DFT results

According to SevenNet-l3i5 (machine-learned potential), Cs2KAsF6 (Fm-3m) has an atomic volume of 20.9 Å^3/atom.
According to PBEsol+SOC, AlGa3N3P (R3m) (+1% equibiaxial strain in (0001)) has a calculated direct band gap of 0.296 eV.
According to DFT-PBEsol, CuHfO3 (R3c) (remark: doubtful: the cell is unstable against strain in DFT) has an elastic modulus C11 of 237.6 GPa, an elastic modulus C12 of 184.3 GPa, an elastic modulus C13 of 140.3 GPa, an elastic modulus C33 of 253.7 GPa and an elastic modulus C44 of -22.87 GPa.
At the TPSS level, WNi3In2 (P4/mmm) shows a N(E) within ~0.2 eV of EF of 0.689 states/eV per atom.